First-principles data

tetragonal AuTa2 [No. 136], (210) surface plane / r2SCAN meta-GGA / specific surface energy 2.5 J/m²
tetragonal zirconium silicon selenide [No. 129] / r2SCAN meta-GGA / total magnetic moment per atom 0.0 μB/atom
GdMoO4F [P21/c] / r2SCAN+U (remark: the magnetic order is undecided) / total magnetic moment per atom 0.0 μB/atom
tetragonal Zn8Ni4Sc [No. 139] / r2SCAN meta-GGA / ρ 7.69 g/cm3 / formation energy with respect to competing phases -2 meV atom⁻¹ / cohesive energy Ec 2.94 eV atom⁻¹ / electronic density of states at the Fermi level N(EF) 0.50 per eV per atom
monoclinic Cr5Se8 [No. 12] / r2SCAN meta-GGA / CIELAB a* − b* 4.0
Pb3SnTe4 [P4/mmm] / HSE06 hybrid DFT / theoretical min. direct gap 0.67 eV
tetragonal Nb4ZrSr2O9 [No. 123] / r2SCAN meta-GGA / modulus of elasticity in shear 107 GPa / Young's modulus (Y) 272 GPa
cubic Pd3Se4 [No. 227] / r2SCAN meta-GGA / transport spin polarization (negative if minority spins dominate) 0.00 % / smallest principal value of the plasma frequency tensor 2.86 eV / max. eigenvalue of the ωp tensor 2.86 eV / ρλ product 23.7 10⁻¹⁶ Ω m² / ρλ along the best axis 23.7 10⁻¹⁶ Ω m² / ρλ along the worst axis 23.7 10⁻¹⁶ Ω m²